First-principles data

| Crystal | Case | Theory | Remark | Calculated average energy of the second-lowest in-gap majority-spin Nb d state, referenced to the valence band maximum [eV] | Calculated bottom of the second-lowest majority-spin Nb d level in the gap (above the valence band edge) [eV] | Calculated top of the second-lowest majority-spin Nb d level in the gap (above the valence band edge) [eV] | Occupation of the second-lowest Nb d gap level in the majority-spin channel [%] | Share on Nb of the second-lowest majority-spin Nb d level in the gap [%] |
|---|---|---|---|---|---|---|---|---|
| substitutionally Nb-doped HfS₂ (P-3m1, 4.17% of Hf sites, 6.2×10²⁰ cm⁻³) | bulk layered crystal, periodic array of neutral dopants, at the undoped r2SCAN+rVV10 lattice, site symmetry 2/m, no spin-orbit coupling | LAK on r2SCAN+rVV10 geometries | not checked against measurements; another form is close in energy, and other methods may prefer it | 1.43 | 1.31 | 1.50 | 0.0 | 57 |